Calculated properties

anatase-type zirconium dioxide(110) slab, 7.1 Å film by r2SCAN meta-GGA -> ionization potential 6.12 eV
Sc4AuZn3 in P4/mmm, Mg substituting for Zn (site 3 of 3), 1 in 12 by DFT (PBEsol) -> D(E) averaged from about 0.4 eV below to about 0.4 eV above E_F 0.818 states/eV per atom
wolframite-type magnesium tungstate, Bi dopant on a Mg site, 1 in 4 by optB88-vdW -> cell spin magnetic moment 0.994 μ_B, largest local magnetic moment (spin contribution) 0.312 μ_B
TiMo11 in Cmmm, (010) surface, 6.6 Å film by EAM (force field) -> surface energy per unit area 2.19 J/m^2
rhombohedral ordered GaSe₀.₅S₀.₅ in R3m, 2D sheet, 4 layers by r²SCAN+D3(BJ) -> mean distance to the closest neighbouring atom 2.392 Å, thickness between the outermost atoms 28.39 Å, mean interlayer spacing ⟨d⟩ 7.908 Å
L12 Co₃Ti in Pm3̄m, Sc dopant on a Ti site, 1 in 8 by OFR2 -> D(E) averaged from about 0.4 eV below to about 0.4 eV above E_F 1.021 states/eV per atom, spin polarization near E_F -63.04 %, cell spin magnetic moment 22.36 μ_B, largest local magnetic moment (spin contribution) 1.131 μ_B
tetragonal Au₂RhSc in I4̄m2, Pd dopant on an Au site (site 2 of 2), 1 in 16 by vdW-DF3-opt2 (remark: doubtful: it includes the strain energy of another functional's geometry) -> substitutional energy -0.03 eV
NiGaSnSiO6 in R3 by BLYP (remark: doubtful: it includes the strain energy of another functional's geometry) -> formation energy per atom -1.46 eV per atom
rhombohedral Al₄Ni₂IrRu(112̄0) slab in R3̄m, 6.2 Å film by DFT (PBEsol) -> vacuum work function 4.89 eV
TlAsF6 in R-3, (11-20) surface, 7.6 Å film by HSE06 hybrid DFT -> ionization potential 9.99 eV
tetragonal SnMg₇(100) slab in I4/mmm, 4.5 Å film by DFT (PBEsol) -> surface energy per unit area 0.77 J/m^2
hexagonal Al₃Cu₂NiZr₃(101̄0) slab in P6̄2m, 22.5 Å film by HSE06 hybrid DFT -> D(E) averaged from about 0.2 eV below to about 0.2 eV above E_F 0.338 states/eV per atom